{"formula": "bare Mo(110)", "case": "MoO2Cl2 adsorbed on a full inhibitor layer of thiophene (bound by thiophene → C4H4S*; 2.6 per nm²), 1.54 nm² cell", "xc": "r²SCAN+rVV10", "d_min(Mo_molecule–S_inhibitor) [Å]": 2.54, "shortest O–Mo distance between the molecule and the surface (O in the molecule, Mo in the surface) [Å]": 1.91, "Mo height of the precursor above the pristine layer's top heavy atom [Å]": 1.4, "q_Bader of the adsorbed molecule [e]": -0.83}